wurtzite gallium nitride (P6_3mc, no. 186), sodium atom occupying a gallium lattice site, charge +1, spin 3/2, about C3v symmetry, nucleus: Ga with 4 N at 1.92 to 1.96 Å, 1.96 Å from the atom with the most spin, mean of 3 alike by r2SCAN on HSE06 geometries (remark: the isotropic part lacks core polarization; in a test radical the isotropic part was over 25% off the all-electron value) → gallium-69 contact hyperfine constant -31.9 MHz, ⁶⁹Ga anisotropic hyperfine parameter b (A∥ = a + 2b) 0.80 MHz